Simulation summary

Within SevenNet-0 (machine-learned potential), CsRbO6Cl2 (space group R3m) is found to have a volume of 20.5 Å³ per atom. Sr3Ca3Nb2O8 (space group Fmmm) was studied in DFT-PBEsol, where its volume equals 13.6 Å³ per atom. Y$_{3}$InO$_{6}$ (space group Pc) was studied in DFT (r2SCAN), where its volume equals 13.6 Å³ per atom. Within Stillinger-Weber (force field), HgZn5Te6 (space group Cm) is found to have a volume of 29.2 Å³ per atom.